DFT results

Q: What does r2SCAN give for Mn(Cu) in AlCu2Ti (P63/mmc, hexagonal) (substitution level 1/16)?
A: The energy of substitution is 0.71 eV.